First-principles data

hcp Ru (10-13)[1-210] symmetric tilt grain boundary containing W, substituting for Ru 2.6 Å from the boundary plane, one solute atom per 0.67 nm² by DFT (r2SCAN) (remark: this method missed its lab check) -> E_seg vs. substitutional solute in bulk Ru (E_seg < 0: segregation favored) 0.01 eV